DFT results

isolated Pd atom adsorbed on the bare (10-10) facet of wurtzite ZnO | r²SCAN+rVV10 | distance to the nearest O atom (at the easiest hop's saddle) 2.45 Å | height above the clean surface's outermost atom (at the easiest hop's saddle) 1.34 Å | Bader charge (at the easiest hop's saddle) 0.08 e | magnitude of its Hirshfeld spin moment (at the easiest hop's saddle) 0.00 μB